First-principles data

## orthorhombic Pt2B (#58), (0 1 0)-oriented surface, 5.6-Å-thick slab
HSE results
remark: doubtful
density of electronic states g(E) within roughly 0.2 eV on either side of the Fermi level: 0.404 states/eV per atom

## hexagonal MoIr3 (#194), (0001)-oriented surface, 8.7-Å-thick slab
HSE results
density of electronic states g(E) within roughly 0.2 eV on either side of the Fermi level: 0.513 states/eV per atom

## tetragonal HfTiSi (#129), (1 0 1)-oriented surface, 9.9-Å-thick slab
GGA-PBEsol results
density of electronic states g(E) within roughly 0.2 eV on either side of the Fermi level: 1.195 states/eV per atom

## hexagonal Mg3Y3AuCu2 (#189), (10-10)-oriented surface, 12.8-Å-thick slab
HSE12 results
density of electronic states g(E) within roughly 0.2 eV on either side of the Fermi level: 0.647 states/eV per atom

## W5As4, (110) film, approx. thickness 14 Å, Sb instead of the outermost As
HSE results
density of electronic states g(E) within roughly 0.2 eV on either side of the Fermi level: 0.383 states/eV per atom

## hexagonal Ti2ZnAl3 (#194), (10-10)-oriented surface, 13.3-Å-thick slab
r2SCAN+rVV10 results
density of electronic states g(E) within roughly 0.2 eV on either side of the Fermi level: 0.748 states/eV per atom

## orthorhombic Ta5NbMo6 (#71), (0 0 1)-oriented surface, 13.5-Å-thick slab
r²SCAN results
density of electronic states g(E) within roughly 0.2 eV on either side of the Fermi level: 0.797 states/eV per atom

## Mg4La2PtAg (Amm2), (110) surface, 3.9 Å film
vdW-DF2 results
density of electronic states g(E) within roughly 0.2 eV on either side of the Fermi level: 0.914 states/eV per atom